Computed values

Calculations on monoclinic lanthanum disulphide with HSE yield a calculated least direct gap of 1.64 eV. Calculations on AlPtLu (space group Pnma) with GGA-PBE yield a volume of 19.1 Å³ per atom. With r²SCAN+rVV10, we obtain for AuBa2LiSb2 (space group Pmmn) a net moment of 0.00 μB per atom. Calculations on Na3LaBi2 (space group P-3m1) with r²SCAN+rVV10 yield a net moment of 0.00 μB per atom. Calculations on FeF2 (space group C2/m) with r²SCAN+U yield a spin polarisation of a current along its best direction of 0.0 %, a largest altermagnetic splitting of 0.00 eV and a mean altermagnetic splitting of 0.000 eV. With r²SCAN+rVV10, we obtain for TlNaF4 (space group I41/amd) a calculated band gap of 2.78 eV. With evGW0, we obtain for ScSrLiF6 (space group P-31c) a calculated band gap of 12.64 eV. With GGA-PBE, we obtain for PtSm2BaO5 (space group P4/mbm) (remark: 4f levels left out) a calculated least direct gap of 2.61 eV.